DFT results

## C₂I₄O₂Pt₂ (C2/c, #15), at a pressure of 2 GPa
rVV10 results
volume: 25.4 Å³ per atom